Simulation summary

When Ni1 Si2 Ti1(101) (#129) (thickness t = 9.8 Å) is calculated with vdW-DF, the density of states within about 0.2 eV of the Fermi energy is 0.686 states/eV per atom.